Calculated properties

At the r2SCAN meta-GGA level, an O atom (bonded to 1 In, 1 Ga and 2 Zn; 3.32 Å from the defect) at an O vacancy (charge 0; the missing O was bonded to 1 In and 3 Zn; nearest metals Zn at 1.7 Å, Zn at 1.9 Å, In at 2.0 Å, Zn at 2.5 Å and Ga at 3.5 Å) in amorphous InGaZnO4 (remark: such values missed their lab check; a learned potential made the glass; it may ionize in a larger cell) shows a C_Q (e²qQ/h) of ¹⁷O of -2.28 MHz and a quadrupole asymmetry parameter η of 0.53.